crystal, space group, method, result
ScAlN2, "Pna21, no. 33", HSE06, computed min. direct gap 4.26 eV
Li2Cd2W2O9, P-3c1, HSEsol, computed min. direct gap 3.91 eV; computed band gap including spin-orbit coupling 3.87 eV; ρ 6.90 g/cm^3; decomposition energy ΔE_d (compound minus competing phases) 49 meV per atom